Calculated properties

Q: What does DFT (PBEsol) give for W48Si12C40 in the amorphous state (melt-quench model) (remark: some light atoms bonded to each other; a learned potential made the glass)?
A: The minimum Si–Si pair distance r_min is 2.37 Å, the separation of the closest Si–C pair is 1.80 Å, the separation of the closest Si–W pair is 2.40 Å, the minimum C–C pair distance r_min is 1.35 Å, the separation of the closest C–W pair is 1.96 Å and the minimum W–W pair distance r_min is 2.56 Å.

Task: estimate the DFT (PBEsol) result for randomly placed Si vacancies in TiSi (space group Pnma) (3.1 per 100 lattice sites, or 6% of the Si sites, begun with parallel moments) (remark: relaxed without spin).
Answer: smallest nearest-neighbour separation between silicon atoms 2.36 Å, minimum interatomic distance r_min for Si-Ti pairs 2.50 Å and smallest nearest-neighbour separation between titanium atoms 3.07 Å